RPBE//rev-vdW-DF2 gives (CH3)2NNH2(ads) → CH3N(CH2)NH2(ads) + H(ads) on Mo(110) at a CH2CHCH2 precoverage of 2.7 nm⁻² (periodic surface cell of 1.12 square nanometres) (remark: any barrier to entering the layer is left out) an apparent activation energy relative to the gas-phase reactant of 0.94 eV.